In-Ga-Zn oxide (amorphous, 3:2:1 metal atomic ratio), O atom (of a hydroxyl; neighbours Ga at 2.04 Å (which has 5 O), In at 2.22 Å (6 O), In at 2.41 Å (6 O); H at 0.972 Å; 0.97 Å from the defect) at interstitial H (charge +1; as a hydroxyl; nearest metals Ga at 2.5 Å, In at 2.6 Å, In at 2.8 Å, In at 3.1 Å and In at 3.3 Å)
functional: r2SCAN with half a core hole
remark: such values missed their lab check; a learned potential made the glass
O K-edge NEXAFS onset shift referenced to the same atom without the defect: 2.41 eV
O K-edge XAS spectral centroid relative to that of the same atom in the absence of the defect: 1.26 eV

amorphous In-Ga-O with In:Ga = 1:5, O atom (neighbours Ga at 1.83 Å (which has 4 O), Ga at 1.88 Å (4 O), Ga at 1.92 Å (4 O); 2.42 Å from the defect) at an O vacancy (charge +2; the missing O was bonded to 3 Ga; nearest metals Ga at 2.2 Å, Ga at 2.6 Å, Ga at 2.9 Å, Ga at 3.1 Å and Ga at 3.1 Å)
functional: r2SCAN with a full core hole
remark: such values missed their lab check; a learned potential made the glass
O K-edge NEXAFS onset shift referenced to the same atom without the defect: 0.22 eV
O K-edge XAS spectral centroid relative to that of the same atom in the absence of the defect: 0.00 eV

InGaZnO₄ in the amorphous state, O atom (neighbours Ga at 1.87 Å (which has 4 O), Zn at 1.95 Å (4 O), Zn at 2.24 Å (5 O), In at 2.26 Å (6 O); 2.58 Å from the defect) at an O vacancy (charge +2; the missing O was bonded to 1 In, 1 Ga and 2 Zn; nearest metals Zn at 2.2 Å, Zn at 2.4 Å, Ga at 2.5 Å, In at 2.6 Å and Ga at 3.5 Å)
functional: r2SCAN with a full core hole
remark: such values missed their lab check; a learned potential made the glass
O K-edge NEXAFS onset shift referenced to the same atom without the defect: -0.28 eV
O K-edge XAS spectral centroid relative to that of the same atom in the absence of the defect: -0.08 eV

amorphous Ga-Zn-O with Ga:Zn = 1:5, O atom (neighbours Ga at 1.91 Å (which has 4 O), Zn at 1.92 Å (4 O), Zn at 1.97 Å (3 O), Zn at 2.06 Å (3 O); 2.77 Å from the defect) at an O vacancy (charge 0; the missing O was bonded to 4 Zn; nearest metals Zn at 1.6 Å, Zn at 1.7 Å, Zn at 1.7 Å, Zn at 1.9 Å and Zn at 3.7 Å)
functional: r2SCAN with a full core hole
remark: such values missed their lab check; a learned potential made the glass
O K-edge NEXAFS onset shift referenced to the same atom without the defect: -0.61 eV
O K-edge XAS spectral centroid relative to that of the same atom in the absence of the defect: -0.02 eV

In-Ga-Zn oxide (amorphous, 2:1:1 metal atomic ratio), O atom (neighbours Zn at 1.96 Å (which has 4 O), In at 2.12 Å (6 O), In at 2.22 Å (6 O), In at 2.32 Å (5 O); 2.15 Å from the defect) at an O vacancy (charge 0; the missing O was bonded to 3 In and 1 Zn; nearest metals In at 1.8 Å, Zn at 2.1 Å, In at 2.3 Å, In at 2.3 Å and Ga at 3.3 Å)
functional: r2SCAN with half a core hole
remark: such values missed their lab check; a learned potential made the glass
O K-edge NEXAFS onset shift referenced to the same atom without the defect: -0.49 eV
O K-edge XAS spectral centroid relative to that of the same atom in the absence of the defect: -0.08 eV

amorphous In-Ga-Zn oxide (In:Ga:Zn = 2:3:1), O atom (neighbours Ga at 1.76 Å (which has 3 O), In at 2.06 Å (6 O), Zn at 2.17 Å (5 O); 3.11 Å from the defect) at an O vacancy (charge +2; the missing O was bonded to 2 In and 2 Ga; nearest metals Ga at 2.4 Å, In at 2.5 Å, Ga at 2.6 Å, In at 2.9 Å and In at 3.6 Å)
functional: LAK with a full core hole on r2SCAN geometries
remark: such values missed their lab check; a learned potential made the glass
O K-edge NEXAFS onset shift referenced to the same atom without the defect: -1.65 eV
O K-edge XAS spectral centroid relative to that of the same atom in the absence of the defect: -0.18 eV

amorphous In-Zn oxide (In:Zn = 5:1), O atom (of a hydroxyl; neighbours In at 2.13 Å (which has 6 O), In at 2.29 Å (5 O), In at 2.36 Å (6 O); H at 0.968 Å; 0.97 Å from the defect) at interstitial H (charge +1; as a hydroxyl; nearest metals In at 2.5 Å, In at 2.6 Å, In at 2.7 Å, In at 2.8 Å and In at 3.2 Å)
functional: r2SCAN with half a core hole
remark: such values missed their lab check; a learned potential made the glass
O K-edge NEXAFS onset shift referenced to the same atom without the defect: 1.87 eV
O K-edge XAS spectral centroid relative to that of the same atom in the absence of the defect: 1.42 eV

In₂O₃ in the amorphous state, O atom (of a hydroxyl; neighbours In at 2.17 Å (which has 6 O), In at 2.21 Å (5 O), In at 2.38 Å (6 O); H at 0.971 Å; 0.97 Å from the defect) at interstitial H (charge +1; as a hydroxyl; nearest metals In at 2.7 Å, In at 2.7 Å, In at 2.7 Å, In at 3.2 Å and In at 3.8 Å)
functional: r2SCAN with half a core hole
remark: such values missed their lab check; a learned potential made the glass; the structure isn't a minimum in HSE06
O K-edge NEXAFS onset shift referenced to the same atom without the defect: 2.72 eV
O K-edge XAS spectral centroid relative to that of the same atom in the absence of the defect: 1.51 eV

amorphous In-Ga oxide (In:Ga = 1:2), O atom (neighbours Ga at 1.86 Å (which has 5 O), Ga at 1.93 Å (5 O), In at 2.44 Å (6 O); 2.87 Å from the defect) at an O vacancy (charge +2; the missing O was bonded to 1 In and 2 Ga; nearest metals Ga at 2.1 Å, Ga at 2.4 Å, Ga at 2.8 Å, In at 3.2 Å and Ga at 3.4 Å)
functional: LAK with a full core hole on r2SCAN geometries
remark: such values missed their lab check; a learned potential made the glass; includes a lasting rearrangement of the glass
O K-edge NEXAFS onset shift referenced to the same atom without the defect: -0.75 eV
O K-edge XAS spectral centroid relative to that of the same atom in the absence of the defect: -0.16 eV

amorphous In-Ga-O with In:Ga = 1:1, O atom (of a hydroxyl; neighbours Ga at 1.89 Å (which has 4 O), In at 2.16 Å (5 O), In at 2.61 Å (6 O); H at 1.040 Å; 1.04 Å from the defect) at interstitial H (charge +1; as a hydroxyl; nearest metals Ga at 2.4 Å, Ga at 2.7 Å, In at 2.8 Å, In at 2.8 Å and In at 2.8 Å)
functional: r2SCAN with half a core hole
remark: such values missed their lab check; a learned potential made the glass
O K-edge NEXAFS onset shift referenced to the same atom without the defect: 1.70 eV
O K-edge XAS spectral centroid relative to that of the same atom in the absence of the defect: 1.58 eV

In-Ga-Zn oxide (amorphous, 1:1:2 metal atomic ratio), O atom (neighbours In at 2.04 Å (which has 5 O), In at 2.12 Å (6 O), In at 2.23 Å (6 O), Zn at 2.25 Å (5 O); 3.05 Å from the defect) at an O vacancy (charge +2; the missing O was bonded to 2 In, 1 Ga and 1 Zn; nearest metals In at 2.3 Å, Zn at 2.5 Å, Ga at 2.8 Å, In at 2.8 Å and Ga at 3.0 Å)
functional: r2SCAN with half a core hole
remark: such values missed their lab check; a learned potential made the glass
O K-edge NEXAFS onset shift referenced to the same atom without the defect: -0.67 eV
O K-edge XAS spectral centroid relative to that of the same atom in the absence of the defect: -0.01 eV

In-Ga-Zn oxide (amorphous, 3:1:1 metal atomic ratio), O atom (neighbours Ga at 1.90 Å (which has 4 O), In at 2.09 Å (5 O), In at 2.22 Å (6 O), In at 2.43 Å (6 O); 2.0 Å from the defect) at an O vacancy (charge +2; the missing O was bonded to 2 In and 1 Ga; nearest metals Ga at 1.7 Å, In at 2.1 Å, In at 2.3 Å, In at 3.2 Å and Ga at 3.3 Å)
functional: r2SCAN with half a core hole
remark: such values missed their lab check; a learned potential made the glass
O K-edge NEXAFS onset shift referenced to the same atom without the defect: 0.71 eV
O K-edge XAS spectral centroid relative to that of the same atom in the absence of the defect: 0.04 eV